Calculated properties

r²SCAN gives Ba$_{2}$SnZn$_{3}$ [Fmmm, #69] a 5d-projected local density of states at the Fermi level per eV per barium atom of 0.55, a 3d-projected local density of states at the Fermi level per eV per zinc atom of 0.004, a 5s-projected local density of states at the Fermi level per eV per tin atom of 0.020 and a 5p-projected local density of states at the Fermi level per eV per tin atom of 0.34.